DFT results

[r2SCAN+rVV10] RbNa2TaP8 (P4/nnc, no. 126): calculated band gap = 2.1 eV
[r2SCAN meta-GGA] Mo8Si15As (P4mm, no. 99): calculated band gap = 0.0 eV